First-principles data

With HSE06 ΔSCF on r2SCAN+rVV10 geometries, we obtain for a Sn atom (in C6H18N3Sn; bonded to 3 N, and to F of the surface) of reacted Sn(NMe2)4 (split into C6H18FN3Sn (with F from the slab, with no bond to the surface) and C2H6N (on Si)) on Si(100)-(2×1), with one F on each dimer atom (coverage 0.85 per nm²) (remark: not checked against measurements; other products may be lower) a core-level Sn 3d5/2 binding-energy shift (relative to Sn bonded to 4 N in gaseous Sn(NMe2)4) of 1.11 eV.